DFT results

At the PBEsol level, MgCdSnGeO6 (R3) shows a cell volume per atom of 11.0 A^3/atom.
According to PBEsol, Ag2In2Bi (Cm) has a cell volume per atom of 22.6 A^3/atom.